Task: estimate the HSE06 hybrid DFT result for monoclinic IrBiP in P21/c.
Answer: m_e* 0.29 m0